Calculations on the reaction GeCl4 → GeCl3* + Cl* on amorphous Al2O3 with 7.2 OH per nm² (1.11 nm² cell, gas at 10 Pa) with transition-state theory on rev-vdW-DF2//r2SCAN+rVV10 (remark: this method missed its lab check on sticking probabilities; a lower path may exist; includes a surface proton's move; one patch of a glass that a learned potential made; the saddle may be that of another motion; the slab has a lower form; with estimated vibrations) yield a log10 of the surface reaction rate constant relative to the adsorbed state, k in s⁻¹, T = 250 °C of 5.1.
With transition-state theory on optB88-vdW//r2SCAN+rVV10, we obtain for the reaction O-[C4H12NSi]* + Hf(NEtMe)4 → O-Hf(NEtMe)3* + [C4H12NSi]NEtMe (Hf(NEtMe)4 = tetrakis(ethylmethylamido)hafnium) at a full inhibitor layer of bis(dimethylamino)dimethylsilane (bound by SiMe2(NMe2)2 + H* → SiC4H12N* + C2H7N; 2.1 per nm²) on a-SiO2 slab with 4.1 surface OH per nm² (lateral cell area 1.45 nm², under 10 Pa of gas) (remark: not checked against measurements; an unconfirmed saddle; one patch of a glass that a learned potential made; the slab has a lower form; with estimated vibrations) a log10 of the surface reaction rate constant relative to the adsorbed state, k in s⁻¹, T = 250 °C of -14.0.
Calculations on the reaction [C2H5O]* + MoCl5 → Cl* + [C2H5O]MoCl4* at a full inhibitor layer of ethanol (bound by EtOH → C2H5O* + ½ H2; 6.7 per nm²), less one molecule per cell, on clean W(110) (lateral cell area 1.48 nm², under 10 Pa of gas) with transition-state theory on optB88-vdW//r2SCAN+rVV10 (remark: not checked against measurements; each molecule is taken to wait as the bound ion; from a constrained structure, not a true saddle; the adsorbed precursor is ionized, so this holds only at about one per cell; the reference layer relaxed to a lower form; the top may be a constrained point on the way into the layer; with estimated vibrations) yield a log10 of the surface reaction rate constant relative to the adsorbed state, k in s⁻¹, T = 400 °C of 3.9.
Calculations on the reaction Ta(NMe2)5 → Ta(NMe2)4* + NMe2* (Ta(NMe2)5 = pentakis(dimethylamido)tantalum) at a full inhibitor layer of acetylacetone (enol) (bound by Hacac → C5H7O2* + ½ H2; 2.5 per nm²) on clean Ru(0001) (lateral cell area 1.57 nm², under 10 Pa of gas) with transition-state theory on rev-vdW-DF2//r2SCAN+rVV10 (remark: not checked against measurements; from a constrained structure, not a true saddle; the inhibitors move aside, over an unknown barrier; with estimated vibrations) yield a log10 of the surface reaction rate constant relative to the adsorbed state, k in s⁻¹, T = 250 °C of -16.9.
With transition-state theory on rev-vdW-DF2//r2SCAN+rVV10, we obtain for the reaction O-[C3H9Si]* + HfCl4 → O-HfCl3* + [C3H9Si]Cl at a full inhibitor layer of (dimethylamino)trimethylsilane (bound by SiMe3(NMe2) + H* → SiC3H9* + C2H7N; 2.8 per nm²), less one molecule per cell, on Cu2O(100) surface bearing 5.6 bridging OH groups per nm², representing the native oxide of copper (lateral cell area 1.43 nm², under 10 Pa of gas) (remark: not checked against measurements; with estimated vibrations) a log10 of the surface reaction rate constant relative to the adsorbed state, k in s⁻¹, T = 250 °C of -7.8.
With transition-state theory on rev-vdW-DF2//r2SCAN+rVV10, we obtain for the reaction BuNH2 → C4H10N* + H* (by N-H scission, opening one of the surface's Si-N bonds; BuNH2 = butylamine) on amorphous Si3N4 with surface densities of 4.3 NH2 and 4.3 NH per nm² (lateral cell area 1.16 nm², under 10 Pa of gas) (remark: this method missed its lab check on sticking probabilities; its edge-sharing tetrahedra may be unusually reactive; one patch of a glass that a learned potential made; the slab has a lower form; with estimated vibrations) a log10 of the surface reaction rate constant relative to the adsorbed state, k in s⁻¹, T = 250 °C of -1.3.
With transition-state theory on rev-vdW-DF2//r2SCAN+rVV10, we obtain for the reaction tBuCOOH → C5H9O2* + H* (by C-H scission; tBuCOOH = pivalic acid) on clean Cu(111) (lateral cell area 0.88 nm², under 10 Pa of gas) (remark: this method missed its lab check on sticking probabilities; with estimated vibrations) a log10 of the surface reaction rate constant relative to the adsorbed state, k in s⁻¹, T = 250 °C of -1.6.
With transition-state theory on optB88-vdW//r2SCAN+rVV10, we obtain for the reaction imidazole → N2C3H3* + H* (by N-H scission) on a-HfO2 slab with 6.7 surface OH per nm² (lateral cell area 1.19 nm², under 10 Pa of gas) (remark: r2SCAN+rVV10 missed its lab check on sticking probabilities; one patch of a glass that a learned potential made; with estimated vibrations) a log10 of the surface reaction rate constant relative to the adsorbed state, k in s⁻¹, T = 250 °C of 6.5.
Calculations on the reaction O-H* + HfCl4 → O-HfCl3* + HCl at a full inhibitor layer of (dimethylamino)trimethylsilane (bound by SiMe3(NMe2) + H* → SiC3H9* + C2H7N; 3.4 per nm²), less one molecule per cell, on amorphous InGaZnO4 with 6.9 OH per nm² (1.16 nm² cell, gas at 10 Pa) with transition-state theory on HSE06-D3(BJ)//r2SCAN+rVV10 (remark: not checked against measurements; from a constrained structure, not a true saddle; one patch of a glass that a learned potential made; the rate leaves out the wait in a deeper state, so may be far too fast; the slab has a lower form; the top may be a constrained point on the way into the layer; with estimated vibrations) yield a log10 of the surface reaction rate constant relative to the adsorbed state, k in s⁻¹, T = 250 °C of 9.4.
Calculations on the reaction Hf(NMe2)4 → C8H23HfN4* + H* (by C-H scission, on the surface's metal atoms; Hf(NMe2)4 = tetrakis(dimethylamido)hafnium) at a full inhibitor layer of butylphosphonic acid (bound by BuPO3H2 → PC4H10O3* + ½ H2; 5.6 per nm²), less one molecule per cell, on bare TiN(100) (1.78 nm² cell, gas at 10 Pa) with transition-state theory on rev-vdW-DF2//r2SCAN+rVV10 (remark: not checked against measurements; from a constrained structure, not a true saddle; with estimated vibrations) yield a log10 of the surface reaction rate constant relative to the adsorbed state, k in s⁻¹, T = 250 °C of -29.5.
With transition-state theory on rev-vdW-DF2//r2SCAN+rVV10, we obtain for the reaction [C5H7O2]* + Mo(NMe2)4 → NMe2* + [C5H7O2]Mo(NMe2)3* (Mo(NMe2)4 = tetrakis(dimethylamido)molybdenum) at a full inhibitor layer of acetylacetone (enol) (bound by Hacac → C5H7O2* + ½ H2; 3.3 per nm²), less one molecule per cell, on bare Mo(110) (1.54 nm² cell, gas at 10 Pa) (remark: not checked against measurements; an unconfirmed saddle; the reference layer relaxed to a lower form; with estimated vibrations) a log10 of the surface reaction rate constant relative to the adsorbed state, k in s⁻¹, T = 250 °C of -24.2.
Calculations on the reaction O-[C4H12NSi]* + HfCl4 → O-HfCl3* + [C4H12NSi]Cl* at a full inhibitor layer of bis(dimethylamino)dimethylsilane (bound by SiMe2(NMe2)2 + H* → SiC4H12N* + C2H7N; 2.3 per nm²), less one molecule per cell, on hydroxylated m-ZrO2(-111) surface (4.5 bridging OH/nm²) (lateral cell area 1.33 nm², under 10 Pa of gas) with transition-state theory on HSE06-D3(BJ)//r2SCAN+rVV10 (remark: not checked against measurements; with estimated vibrations) yield a log10 of the surface reaction rate constant relative to the adsorbed state, k in s⁻¹, T = 250 °C of -11.5.
With transition-state theory on optB88-vdW//r2SCAN+rVV10, we obtain for the reaction Ge2H6 → GeH2(GeH3)* + H* on Si0.5Ge0.5(100)-(2×1):Cl (1 Cl per dimer atom) (lateral cell area 1.22 nm², under 10 Pa of gas) (remark: r2SCAN+rVV10 missed its lab check on sticking probabilities; a lower, reacted state exists; one random arrangement of the alloy; with estimated vibrations) a log10 of the surface reaction rate constant relative to the adsorbed state, k in s⁻¹, T = 250 °C of -2.8.